Simulation summary

[PBEsol] orthorhombic PtAgW2 [Pmm2, No. 25] (remark: without LO-TO splitting): highest-frequency Γ mode without LO–TO splitting = 210 cm^-1
[PBEsol] CsCl-type CaPd (remark: without LO-TO splitting): highest-frequency Γ mode without LO–TO splitting = 162 cm^-1
[PET-OMAD-S (machine-learned potential)] AlB2-type ZrB2 [P6/mmm], at 10 GPa (remark: without LO-TO splitting): highest-frequency Γ mode without LO–TO splitting = 787 cm^-1
[PBEsol] trigonal Pt2Si3 [P-3m1, No. 164] (remark: without LO-TO splitting): highest-frequency Γ mode without LO–TO splitting = 320 cm^-1